Simulation summary

According to WC, Zr₂Sb₂S (I4/mmm) has a density of electronic states g(E) within roughly 0.2 eV on either side of the Fermi level of 0.293 states/eV per atom. At the DFT (LDA) level, RuRh₃ (P4/mmm) (remark: doubtful: it includes the strain energy of another functional's geometry) shows an E_f of 0.03 eV/atom. At the DFT-PBEsol level, NbMo₄Si (Amm2) (under uniaxial strain of +2% in the [001] direction, other dimensions fixed) shows a lowest zone-center optical phonon frequency (negative if imaginary) of 93.08 cm-1. At the DD-RSH-CAM level, rock-salt CaO (-3% strain applied along the [110] axis) shows a calculated lowest direct band-gap energy E_dir of 7.318 eV. Experimentally, unstrained CaO (NaCl structure, Fm-3m) has a smallest direct gap of 6.88 eV (2 K, at X). At the DFT-PBEsol level, RbCdIrBrCl₅ (P1) shows an average electron effective mass of 2.25 m_e. According to BLYP, MgGa₂ (P6/mmm) (remark: doubtful) has a Fermi-surface average of v_F of 11.66 10⁵ m/s. According to DFT (LDA), Ti3Pt5 (P4/mmm) has a density of electronic states g(E) within roughly 0.2 eV on either side of the Fermi level of 0.498 states/eV per atom. At the DFT-PBEsol level, MgAl₂O₄ spinel (Fd3̄m) (-0.8% strain applied along the [110] axis) shows a lowest zone-center optical phonon frequency (negative if imaginary) of 251.5 cm-1, a lattice thermal conductivity at 300 K, averaged over x, y and z of 34.83 W m-1 K-1 and a mean κ_lat of the monoisotopic crystal at T = 300 K of 35.24 W m-1 K-1. Experimentally, unstrained MgAl2O4 (spinel, Fd-3m) has a thermal conductivity of 14.6 W/(m K) (298 K). At the DFT-r2SCAN level, MgZrTiO5 (Cmc21) (at 2 GPa) shows a lowest zone-center optical phonon frequency (negative if imaginary) of 99.33 cm-1, an average electronic part of the relative permittivity of 4.157 and a directionally averaged long-wavelength refractive index of 2.039. According to DFT-PBEsol, Hf2SnC (R3m) has an E_f of -0.83 eV/atom. According to DFT (LDA), NaIrTe2 (P63/mmc) (+0.75% biaxial strain in the (0001) plane) has a calculated lowest direct band-gap energy E_dir of 0.527 eV. According to SevenNet-0+D3(BJ) (machine-learned potential), BeZnTe₂ (P4̄m2) has a mean atomic volume of 24.8 Å³/atom.